DFT results

r2SCANh predicts that Zn2Be3Se5 (space group C2) has an average volume per atom of 19.2 A^3/atom. r2SCAN+rVV10 predicts that Na₃Ra₂BaP₃ (space group P6₃/mcm, #193) has a theoretical density of 4.71 g cm⁻³, a decomposition energy ΔEd (compound minus competing phases) of 43 meV/atom and a cohesive energy of 3.05 eV/atom.